PBEsol + a Boltzmann size-effect model gives HfIr3 (space group Pm-3m) (averaged over orientations, single crystal with fully diffuse surfaces) (remark: not checked against measurements; its bulk resistivity comes from a calculation that missed its lab check) a ρ_film (5 nm, 295 K) of 18.8 uOhm cm, a ρ_film (10 nm, 295 K) of 14.9 uOhm cm, a ρ_film (20 nm, 295 K) of 12.8 uOhm cm and a ρ_film (50 nm, 295 K) of 11.4 uOhm cm.
r2SCAN + a Boltzmann size-effect model predicts that Cu3Au-type Ir3Ti ((001) surface orientation, [100] transport direction, no grain boundaries, purely diffuse surface scattering) (remark: not checked against measurements; its bulk resistivity comes from a calculation that missed its lab check) has a ρ_film (5 nm, 295 K) of 22.3 uOhm cm, a ρ_film (10 nm, 295 K) of 17.5 uOhm cm and a ρ_film (20 nm, 295 K) of 14.9 uOhm cm.
r2SCAN + a Boltzmann size-effect model predicts that full-Heusler Ga2IrLi ((110) surface orientation, [1-10] transport direction, no grain boundaries, purely diffuse surface scattering) (remark: not checked against measurements; its bulk resistivity comes from a calculation that missed its lab check) has a ρ_film (5 nm, 295 K) of 24.0 uOhm cm, a ρ_film (10 nm, 295 K) of 20.7 uOhm cm and a ρ_film (20 nm, 295 K) of 19.0 uOhm cm.
PBEsol + a Boltzmann size-effect model predicts that B20 CoSi (space group P213, No. 198) (monocrystalline, zero surface specularity, mean over crystallographic orientations) (remark: not checked against measurements; its bulk resistivity comes from a calculation that missed its lab check; leaves out conduction by topological surface states) has a ρ_film (5 nm, 295 K) of 182 uOhm cm, a ρ_film (10 nm, 295 K) of 131 uOhm cm, a ρ_film (20 nm, 295 K) of 101 uOhm cm and a ρ_film (50 nm, 295 K) of 80.0 uOhm cm.
RPBE + a Boltzmann size-effect model predicts that AuGa2 (space group Fm-3m) (averaged over orientations, single crystal with fully diffuse surfaces) (remark: not checked against measurements; its bulk resistivity comes from a calculation that missed its lab check) has a ρ_film (5 nm, 295 K) of 21.9 uOhm cm, a ρ_film (10 nm, 295 K) of 16.9 uOhm cm, a ρ_film (20 nm, 295 K) of 14.2 uOhm cm and a ρ_film (50 nm, 295 K) of 12.7 uOhm cm.
r2SCAN + a Boltzmann size-effect model gives MgIn3 (space group Pm-3m) (averaged over orientations, single crystal with fully diffuse surfaces) (remark: not checked against measurements; its bulk resistivity comes from a calculation that missed its lab check) a ρ_film (5 nm, 295 K) of 17.0 uOhm cm, a ρ_film (10 nm, 295 K) of 12.7 uOhm cm, a ρ_film (20 nm, 295 K) of 10.3 uOhm cm and a ρ_film (50 nm, 295 K) of 8.88 uOhm cm.
r2SCAN + a Boltzmann size-effect model predicts that Ni2Si (space group Pnma) ((100) top surface, current along [010], single crystal with fully diffuse surfaces) (remark: not checked against measurements; its bulk resistivity comes from a calculation that missed its lab check) has a ρ_film (5 nm, 295 K) of 29.3 uOhm cm, a ρ_film (10 nm, 295 K) of 23.0 uOhm cm and a ρ_film (20 nm, 295 K) of 19.7 uOhm cm.
r2SCAN + a Boltzmann size-effect model gives orthorhombic Au3Zr (space group Pmmn, No. 59) ((011)-oriented top face, current direction [100], single-crystalline, specularity p = 0, a axis shorter than b) (remark: not checked against measurements; its bulk resistivity comes from a calculation that missed its lab check) a ρ_film (5 nm, 295 K) of 51.7 uOhm cm, a ρ_film (10 nm, 295 K) of 41.4 uOhm cm and a ρ_film (20 nm, 295 K) of 36.5 uOhm cm.
r2SCAN + a Boltzmann size-effect model gives LuGe2 (space group Cmcm) ((001) top surface, current in that plane and perpendicular to [100], single crystal with fully diffuse surfaces) (remark: not checked against measurements; its bulk resistivity comes from a calculation that missed its lab check) a ρ_film (5 nm, 295 K) of 72.6 uOhm cm, a ρ_film (10 nm, 295 K) of 59.5 uOhm cm and a ρ_film (20 nm, 295 K) of 52.5 uOhm cm.
r2SCAN + a Boltzmann size-effect model gives D022 VAl3 (single-crystalline D0_22 phase, (111) top surface, I ∥ [1-10], specularity parameter p = 0 at all surfaces) (remark: not checked against measurements; its bulk resistivity comes from a calculation that missed its lab check) a ρ_film (5 nm, 295 K) of 143 uOhm cm, a ρ_film (10 nm, 295 K) of 97.2 uOhm cm and a ρ_film (20 nm, 295 K) of 70.1 uOhm cm.
RPBE + a Boltzmann size-effect model gives tetragonal IrO2 (space group P42/mnm, No. 136) (monocrystalline, zero surface specularity, mean over crystallographic orientations) (remark: not checked against measurements; its bulk resistivity comes from a calculation that missed its lab check) a ρ_film (5 nm, 295 K) of 22.0 uOhm cm, a ρ_film (10 nm, 295 K) of 16.3 uOhm cm, a ρ_film (20 nm, 295 K) of 13.1 uOhm cm and a ρ_film (50 nm, 295 K) of 11.2 uOhm cm.
r2SCAN + a Boltzmann size-effect model predicts that rhombohedral Ni3Mg2Si (space group R-3m, No. 166) (monocrystalline, zero surface specularity, mean over crystallographic orientations) (remark: not checked against measurements; its bulk resistivity comes from a calculation that missed its lab check) has a ρ_film (5 nm, 295 K) of 41.8 uOhm cm, a ρ_film (10 nm, 295 K) of 30.3 uOhm cm, a ρ_film (20 nm, 295 K) of 24.0 uOhm cm and a ρ_film (50 nm, 295 K) of 20.0 uOhm cm.
r2SCAN + a Boltzmann size-effect model gives hexagonal Pd5Sr (space group P6/mmm, No. 191) ((0001)-oriented single crystal, current in the (0001) plane at 90° to [11-20], completely diffuse boundary scattering at the surfaces) (remark: not checked against measurements; its bulk resistivity comes from a calculation that missed its lab check) a ρ_film (5 nm, 295 K) of 28.0 uOhm cm, a ρ_film (10 nm, 295 K) of 25.2 uOhm cm and a ρ_film (20 nm, 295 K) of 23.6 uOhm cm.
r2SCAN + a Boltzmann size-effect model gives CaCu5-type Cu5Sr ((10-10) surface orientation, [0001] transport direction, no grain boundaries, purely diffuse surface scattering) (remark: not checked against measurements; its bulk resistivity comes from a calculation that missed its lab check) a ρ_film (5 nm, 295 K) of 11.6 uOhm cm, a ρ_film (10 nm, 295 K) of 9.27 uOhm cm and a ρ_film (20 nm, 295 K) of 8.04 uOhm cm.
r2SCAN + a Boltzmann size-effect model gives δ′-LiAl3 (monocrystalline, zero surface specularity, mean over crystallographic orientations) (remark: not checked against measurements; its bulk resistivity comes from a calculation that missed its lab check) a ρ_film (5 nm, 295 K) of 11.9 uOhm cm, a ρ_film (10 nm, 295 K) of 8.46 uOhm cm, a ρ_film (20 nm, 295 K) of 6.54 uOhm cm and a ρ_film (50 nm, 295 K) of 5.32 uOhm cm.
r2SCAN + a Boltzmann size-effect model predicts that AlWB MAB phase ((100) surface orientation, [001] transport direction, no grain boundaries, purely diffuse surface scattering) (remark: not checked against measurements; its bulk resistivity comes from a calculation that missed its lab check) has a ρ_film (5 nm, 295 K) of 49.2 uOhm cm, a ρ_film (10 nm, 295 K) of 36.9 uOhm cm and a ρ_film (20 nm, 295 K) of 29.3 uOhm cm.
r2SCAN + a Boltzmann size-effect model predicts that ZrSi2 (space group Cmcm) ((010) top surface, current along [001], single crystal with fully diffuse surfaces) (remark: not checked against measurements; its bulk resistivity comes from a calculation that missed its lab check) has a ρ_film (5 nm, 295 K) of 21.1 uOhm cm, a ρ_film (10 nm, 295 K) of 16.8 uOhm cm and a ρ_film (20 nm, 295 K) of 14.4 uOhm cm.
r2SCAN + a Boltzmann size-effect model predicts that orthorhombic CuNi2Ti (space group Pmmn, No. 59) ((110)-oriented top face, current direction [001], single-crystalline, specularity p = 0, a axis shorter than b) (remark: not checked against measurements; its bulk resistivity comes from a calculation that missed its lab check) has a ρ_film (5 nm, 295 K) of 54.5 uOhm cm, a ρ_film (10 nm, 295 K) of 41.7 uOhm cm and a ρ_film (20 nm, 295 K) of 34.6 uOhm cm.
r2SCAN + a Boltzmann size-effect model predicts that L21 AlTiCu2 ((001)-oriented single crystal, current in the (001) plane at 90° to [110], completely diffuse boundary scattering at the surfaces) (remark: not checked against measurements; its bulk resistivity comes from a calculation that missed its lab check) has a ρ_film (5 nm, 295 K) of 23.6 uOhm cm, a ρ_film (10 nm, 295 K) of 19.7 uOhm cm and a ρ_film (20 nm, 295 K) of 17.6 uOhm cm.
r2SCAN + a Boltzmann size-effect model gives hexagonal Cu2La (space group P6/mmm, No. 191) ((10-10) surface orientation, [0001] transport direction, no grain boundaries, purely diffuse surface scattering) (remark: not checked against measurements; its bulk resistivity comes from a calculation that missed its lab check) a ρ_film (5 nm, 295 K) of 38.0 uOhm cm, a ρ_film (10 nm, 295 K) of 32.7 uOhm cm and a ρ_film (20 nm, 295 K) of 29.8 uOhm cm.
r2SCAN + a Boltzmann size-effect model gives CrB-type AlHf ((100)-oriented single crystal, current in the (100) plane at 90° to [001], completely diffuse boundary scattering at the surfaces) (remark: not checked against measurements; its bulk resistivity comes from a calculation that missed its lab check) a ρ_film (5 nm, 295 K) of 67.7 uOhm cm, a ρ_film (10 nm, 295 K) of 55.9 uOhm cm and a ρ_film (20 nm, 295 K) of 49.6 uOhm cm.
r2SCAN + a Boltzmann size-effect model gives orthorhombic RuSb (space group Pnma, No. 62) ((111)-oriented single crystal, current in the (111) plane at 90° to [1-10], completely diffuse boundary scattering at the surfaces) (remark: not checked against measurements; its bulk resistivity comes from a calculation that missed its lab check) a ρ_film (5 nm, 295 K) of 82.8 uOhm cm, a ρ_film (10 nm, 295 K) of 75.1 uOhm cm and a ρ_film (20 nm, 295 K) of 71.5 uOhm cm.